Calculated properties

r2SCAN+rVV10 run on trigonal KLiGeF6 (P312, #149) finished: average volume per atom = 14.0 Å3/atom
DFT-r2SCAN run on monoclinic Sr2OsTaO6 (C2/m, #12) finished: average volume per atom = 12.7 Å3/atom